First-principles data

DFT-PBEsol run on Sn8Pd7 (P2/m) finished: density of states within about 0.4 eV of the Fermi level = 0.372 states/eV per atom
BEEF-vdW run on Al3Cu2 (P-3m1), Fe_Al (11-fold site), substitution level 1/18 finished: density of states within about 0.4 eV of the Fermi level = 0.304 states/eV per atom, spin polarisation near the Fermi level = -17.07 %, net spin moment of the cell = 1.501 μB, largest spin moment on one atom = 1.820 μB